First-principles data

r²SCAN+rVV10 run on amorphous-phase Ta3N5, reaction Ta-N + H2 → Ta-H + H-N of one molecule with one Ta-N bond, typical 2.15 Å Ta–N bond, attacked Ta bonded to 6 N, leaving N to 4 Ta at angles 77°, 103°, 163° to the bond, transition state (remark: a learned potential made the glass; the attacked bond doesn't fully break) finished: net Bader charge of the tantalum atom under attack = 2.54 e, Bader charge on the leaving N atom = -1.54 e, Bader charge of the molecule-derived attacking H = -0.25 e, net Bader charge on the transferring H = 0.20 e